Q: What does r2SCAN+rVV10 give for Br6Cs3La [C2/c, no. 15]?
A: The average Bader charge of Cs is 0.85 e, the average Bader charge of La is 2.00 e and the average Bader charge of Br is -0.76 e.